1. ZrSSe (I212121, No. 24): LDA computed band gap 1.65 eV [experiment: ZrSSe (P-3m1): band gap = 1.46 eV (single crystal, n-type, approximate)]